DFT results

crystal, space group, case, functional, remark, binding energy of interstitial helium to the vacancy excluding ZPE (positive for attraction) [eV], "vacancy trap binding energy for the helium interstitial (attraction positive, r2SCAN ZPVE included) [eV]"
orthorhombic dinickel silicide (Ni2Si), "Pnma, orthorhombic", "He at a vacancy trap on the Si sublattice, nearest neighbors of He: 10 Ni", RPBE on rescaled r2SCAN geometries, not checked against measurements, 2.47, 2.52
cubic cobalt disilicide (CoSi2), "Fm-3m, cubic", "He at a vacancy trap on the Co sublattice, He coordinated by 8 Si and 5 Co", RPBE on rescaled r2SCAN geometries, not checked against measurements; a site further from the vacancy may bind it more, -0.05, -0.05